Simulation summary

CuAu8Ge2 (C2/m, No. 12) | WC | density of states within about 0.4 eV of the Fermi level 0.298 states/eV per atom
PdCoTiZr, (110)-oriented film, ~8 Å thick, indexed on the ordered crystal's axes | hybrid DFT (HSE06) | density of states within about 0.2 eV of the Fermi level 0.586 states/eV per atom
MnCoO4 (Imma), (110) surface, 4.0 Å film | HISS (remark: doubtful: this k-mesh is coarse for a metal) | electron affinity 5.4 eV
Ge5Si (P31m, No. 157) | DFT (r2SCAN) | lattice constant a 6.869 Å | lattice constant c 6.543 Å
(001)-oriented NiHoGe2 surface (Cmcm, No. 63), thickness t = 4.1 Å | PET-OMat-S (machine-learned potential) | surface energy 1.0 J/m2
Ba2Ca2PBiO (I4mm, No. 107), neutral interstitial calcium, 35-atom supercell | AM05 (remark: doubtful) | net spin moment of the cell 0.000 μB
ordered Rb0.5K1.5AuSb (Pm, No. 6) | DFT-PBEsol | lattice constant a 6.434 Å | lattice constant b 6.497 Å | lattice constant c 6.735 Å
PdPtHfMg (F-43m, No. 216) | PET-OMat-S (machine-learned potential) (remark: without LO-TO splitting) | top optical phonon 260 cm-1
Pd5Au2Cu (Pbam) | DFT-PBEsol | density of states within about 0.4 eV of the Fermi level 1.105 states/eV per atom
Sc3Hf5N8 (R-3m) | HISS | density of states within about 0.4 eV of the Fermi level 0.206 states/eV per atom
Al4YSr (F-43m, No. 216), neutral missing strontium atom, 24-atom supercell | DFT (r2SCAN) | density of states within about 0.4 eV of the Fermi level 0.484 states/eV per atom
L12 MnPt3 (Pm-3m), Zn substituting for Pt, 1 in 24 | DFT (r2SCAN) | density of states within about 0.4 eV of the Fermi level 0.638 states/eV per atom | spin polarisation near the Fermi level 12.66 % | largest spin moment on one atom 4.126 μB
BiAcLi2RbSb (C2/m, No. 12) | DFT-PBEsol (remark: doubtful) | mean electron mass 0.57 m_e
(100)-oriented H2V2O5 surface (C2/m, No. 12), thickness t = 6.0 Å | GAM | net moment 0.2 μB/atom
kesterite-type ZnCu2GeTe4, niobium atom occupying a copper lattice site (site 2 of 2), 1 out of 8 | DFT-PBEsol (remark: doubtful: the moment doesn't fit the electron count, so bands are partly filled on this k-mesh) | net spin moment of the cell 0.689 μB | largest spin moment on one atom 0.516 μB
In7AlP7As (Pm), neutral In vacancy (site 4 of 7), 32-atom cell, from the pure elements | rSCAN (remark: doubtful: it includes the strain energy of another functional's geometry) | defect formation energy 4.4 eV
Sc8RuCu2 (C2/m) | PET-OMAD-S (machine-learned potential) | volume 20 Å³/atom
(101)-oriented Sr6Sb3O2 surface (I4/mmm, No. 139), thickness t = 14.6 Å | AM05 | density of states within about 0.2 eV of the Fermi level 0.584 states/eV per atom
(11-20)-oriented Ga3NPSb surface (P3m1, No. 156), thickness t = 3.7 Å | DFT (r2SCAN) | ionization energy 5.6 eV
MoNbZr6C8 (C2/m, No. 12), sulfur atom occupying a carbon lattice site (site 2 of 4), 1 out of 24 | DFT (LDA) (remark: doubtful: the cell's symmetry or starting geometry may have kept it from a lower structure) | density of states within about 0.4 eV of the Fermi level 0.265 states/eV per atom
PbAgCs2Cl6 (I4/m, No. 87), bromine atom occupying a chlorine lattice site (site 1 of 2), 1 out of 18 | optPBE-vdW | density of states within about 0.4 eV of the Fermi level 0.156 states/eV per atom
Cu7PdPt4 (P-3m1, No. 164) | WC | density of states within about 0.4 eV of the Fermi level 0.440 states/eV per atom
Mg5Sc4 (I4/mmm) | DFT-PBEsol (remark: doubtful: the average over energy may be far from the value at the Fermi level itself, and can even change the other way) | density of states within about 0.4 eV of the Fermi level 1.015 states/eV per atom
Bi2Mg2Sr (C2/m, No. 12) | DFT-PBEsol | energy of formation -0.5 eV/atom